| Crystal | System | Method | Remark | Result |
|---|---|---|---|---|
| aqueous-phase scission of the silicon–oxygen bond in Si(OSiH3)2(OH)-OSiH3 (a molecular model for SiO2) by H2O2 (whose oxygen–oxygen bond stays intact) | 3 additional explicit water molecules, 1 M etchant, associative mechanism | r2SCAN-D4/SMD//B3LYP-D4 | this method missed its lab check; the change with temperature is unreliable | log10 of the Eyring rate constant per bond (s⁻¹) at 80 °C and 1 M etchant -0.8 |
| combined attack of HF(aq) and H3O⁺(aq) that cleaves the Si–N bond in silicon nitride modeled as the cluster SiH(OH)2-NHSiH3 | microsolvated by 3 additional H2O, c(preassociated etchant) = 1 mol/L, associative path | PBE0-D3(BJ)/SMD//B3LYP-D4 | this method missed its lab check; the change with temperature is unreliable; ωB97M-V's Si-N barriers are far below those from measured etch rates | log₁₀(k_TST/s⁻¹) per bond (80 °C, [preassociated etchant] = 1 M) 7.1 |
| the aqueous cleavage of the Si-C bond of SiF3-CH3 (a cluster model of a low-k organosilicate) by F⁻ | 4 further explicit waters, etchant at 1 mol/L, associative path | DLPNO-CCSD(T)/CBS//B3LYP-D4 plus ωB97M-V/SMD solvation | this method missed its lab check; the change with temperature is unreliable | log10 of the Eyring rate constant per bond (s⁻¹) at 80 °C and 1 M etchant -7.7 |
| aqueous cleavage of the Si-O bond of Si(CH=CH2)(OH)2-OSiH3 (a cluster model of a low-k film or a silane's monolayer) by H3PO4 | 3 additional explicit water molecules, 1 M etchant, associative mechanism | LC-ωPBE-D3(BJ)/SMD//B3LYP-D4 | this method missed its lab check; the change with temperature is unreliable | log10 of the Eyring rate constant per bond (s⁻¹) at 80 °C and 1 M etchant -1.0; log10 of the Eyring rate constant per bond (s⁻¹) at 160 °C and 1 M etchant -0.6 |
| the aqueous oxidation of the In-Sb bond of In(OH)2(H2O)-SbH2 (a cluster model of InSb) by H2O2 | 3 further explicit waters, etchant at 1 mol/L, multistep oxidation | PBE0-D3(BJ)/SMD//B3LYP-D4 | this method missed its lab check; the change with temperature is unreliable; the metal has fewer neighbors than in many solids, so may react far more easily than its film; the metal may hold too few waters; ωB97M-V's barriers on metals are below measured ones | log10 of the Eyring rate constant per bond (s⁻¹) at 80 °C and 1 M etchant -2.4 |
| the aqueous oxidation of the Ge-Si bond of Ge(OH)3-SiH3 (a cluster model of SiGe) by H2O2 | 3 further explicit waters, etchant at 1 mol/L, multistep oxidation | r2SCAN-D4/SMD//B3LYP-D4 | this method missed its lab check; the change with temperature is unreliable; ωB97M-V's barriers for Ge and SiGe are far above those from measured etch rates | log10 of the Eyring rate constant per bond (s⁻¹) at 80 °C and 1 M etchant 2.3 |
| the aqueous cleavage of the Si-N bond of Si(OH)3-NHSiH3 (a cluster model of silicon nitride) by acid hydrolysis with H3O⁺ | 3 further explicit waters, etchant at 1 mol/L, associative path | PBE0-D3(BJ)/SMD//B3LYP-D4 | this method missed its lab check; the change with temperature is unreliable; ωB97M-V's Si-N barriers are far below those from measured etch rates | log10 of the Eyring rate constant per bond (s⁻¹) at 80 °C and 1 M etchant 4.7; log10 of the Eyring rate constant per bond (s⁻¹) at 160 °C and 1 M etchant 4.2 |
| aqueous-phase hydrolysis of the Ge-O linkage by water in the GeCl2(OH)-OGeH3 cluster representing GeO2 | pure water, 3 explicit water molecules added, via the associative pathway | r2SCAN-D4/SMD//B3LYP-D4 | this method missed its lab check; the change with temperature is unreliable | per-bond log10 TST rate (rate in s⁻¹) in water alone at T = 80 °C 7.4; per-bond log10 TST rate (rate in s⁻¹) in water alone at T = 160 °C 6.9 |
| aqueous cleavage of the Al-N bond of [Al(OH)3-NH2]⁻ (a cluster model of AlN in an alkali) by water | hydrolysis pathway, in pure water, 3 extra water molecules treated explicitly | LC-ωPBE-D3(BJ)/SMD//B3LYP-D4 | this method missed its lab check; the change with temperature is unreliable; the metal has fewer neighbors than in many solids, so may react far more easily than its film; the metal may hold too few waters; ωB97M-V's barriers on metals are below measured ones | per-bond log10 TST rate (rate in s⁻¹) in water alone at T = 80 °C 11.8; per-bond log10 TST rate (rate in s⁻¹) in water alone at T = 160 °C 12.3 |
| splitting of the Zr–N bond of ZrF3-NHZr(OH)3 (a molecular model of the oxidised surface of zirconium nitride) on reaction with HF in water | 3 extra explicit H2O, [etchant] = 1 M, incoming ligand coordinates to the metal first | PBE0-D3(BJ)/SMD//B3LYP-D4 | this method missed its lab check; the change with temperature is unreliable; the metal has fewer neighbors than in many solids, so may react far more easily than its film; the metal may hold too few waters; ωB97M-V's barriers on metals are below measured ones; forms with a further bridge, which can be much lower, were left out | log10 of the Eyring rate constant per bond (s⁻¹) at 80 °C and 1 M etchant 4.7 |
| breaking of the Si-O bond in a cluster model of SiO2, Si(OH)3-OSi(OH)3, on reaction with F⁻ in the aqueous phase | 1 further explicit water, etchant at 1 mol/L, associative path | LC-ωPBE-D3(BJ)/SMD//B3LYP-D4 | this method missed its lab check; the change with temperature is unreliable; with so few waters the separated reactants lie too high, so the etchant seems too reactive | log10 of the Eyring rate constant per bond (s⁻¹) at 80 °C and 1 M etchant 5.2 |
| acidic In–O hydrolysis (cluster: InF2(H2O)-OIn(OH)2(H2O), model for: In2O3, etchant: aq. H3O⁺) | hydrolysis reaction, 3 additional explicit waters, etchant concentration 1 mol/L | ωB97M-V/C-PCM//B3LYP-D4 | this method missed its lab check; the change with temperature is unreliable; the metal has fewer neighbors than in many solids, so may react far more easily than its film; the metal may hold too few waters; ωB97M-V's barriers on metals are below measured ones; forms with a further bridge, which can be much lower, were left out | log10 of the Eyring rate constant per bond (s⁻¹) at 80 °C and 1 M etchant 3.5; log10 of the Eyring rate constant per bond (s⁻¹) at 160 °C and 1 M etchant 5.1 |
| Si-N scission by H3PO4 (aqueous, H-rich nitride or polysilazane cluster model SiH(NH2)2-NHSiH3) | 3 additional explicit water molecules, 1 M etchant, associative mechanism | PBE0-D3(BJ)/SMD//B3LYP-D4 | this method missed its lab check; the change with temperature is unreliable; probably overstates the barrier, as another protonated group would leave first; ωB97M-V's Si-N barriers are far below those from measured etch rates | log10 of the Eyring rate constant per bond (s⁻¹) at 80 °C and 1 M etchant 9.3; log10 of the Eyring rate constant per bond (s⁻¹) at 160 °C and 1 M etchant 9.4 |
| borosilicate glass B-O scission by NH3 (aqueous, cluster model B(OH)2-OSi(OH)3) | 3 additional explicit water molecules, 1 M etchant, associative mechanism | r2SCAN-D4/SMD//B3LYP-D4 | this method missed its lab check; the change with temperature is unreliable | log10 of the Eyring rate constant per bond (s⁻¹) at 80 °C and 1 M etchant -2.0 |
| aqueous-phase hydrolysis of the Si-O linkage by water in the Si(OH)3-OSiH3 cluster representing SiO2 | pure water, 2 explicit water molecules added, via the associative pathway | DLPNO-CCSD(T)/CBS//B3LYP-D4 plus ωB97M-V/SMD solvation | this method missed its lab check; the change with temperature is unreliable | per-bond log10 TST rate (rate in s⁻¹) in water alone at T = 80 °C -4.7; per-bond log10 TST rate (rate in s⁻¹) in water alone at T = 160 °C -3.4 |
| aqueous cleavage of the Si-O bond of Si(OH)F2-OH by OH⁻ | 3 additional explicit water molecules, 1 M etchant, associative mechanism | PBE0-D3(BJ)/SMD//B3LYP-D4 | this method missed its lab check; the change with temperature is unreliable | log10 of the Eyring rate constant per bond (s⁻¹) at 80 °C and 1 M etchant 3.0 |